Simulation summary

Within PBE+D3(BJ), trigonal WMoS3Se (P3m1) is found to have an enthalpy of formation of -0.88 eV atom⁻¹.
Within revPBE, ScAlN2 (P3m1) (remark: doubtful: it includes the strain energy of another functional's geometry) is found to have an enthalpy of formation of -1.33 eV atom⁻¹.